{"compound": "Sn2GeSe3", "space_group": "P3m1", "system": "-1.6% biaxial strain in the (11-20) plane", "method": "PBEsol", "a [Å]": 4.069, "unit-cell parameter c [Å]": 9.981, "mass density [g/cm³]": 6.264, "avg. NN distance rNN [Å]": 2.844, "d_min(Ge–first shell) [Å]": 2.775, "largest Ge–ligand distance in the first coordination shell [Å]": 2.820}
{"compound": "Ba-Au-In compound BaAuIn3", "space_group": "I4mm", "system": "(110) in-plane biaxial strain of +2%, no out-of-plane cell relaxation", "method": "PBEsol", "remark": "without LO-TO splitting", "top zone-centre optical mode [cm^-1]": 138}
{"compound": "Sc-Co-Ir-Sn compound Sc3CoIrSn", "space_group": "I4/mmm", "method": "r2SCAN", "remark": "doubtful: it relaxed to a cell whose proportions differ from the given one's by over 8%", "cell volume per atom [Å^3/atom]": 18.4}
{"compound": "Sc-Ir-In compound Sc3Ir2In", "space_group": "P4/mmm", "method": "vdW-DF3-opt1", "cell volume per atom [Å^3/atom]": 18.2}